According to r2SCAN, Ga on C's site in C (Fd-3m) (net spin 1 μB at charge 0 and 0 μB at charge -1) (remark: the carrier changes its orbital on the way; from an extrapolated curve; such barriers missed their lab check, and real ones can be far lower) has an E_b,p (classical, CC diagram, q = -1 before capture) of 1.54 eV.

At the r²SCAN+rVV10 level, the 180° domain wall on (11-20) in wurtzite Al0.917Ga0.083N (the armchair inversion boundary, one random arrangement of 240 sites) shows a single-domain lattice constant a of 3.109 Å and a lattice parameter c of a single domain of 4.993 Å.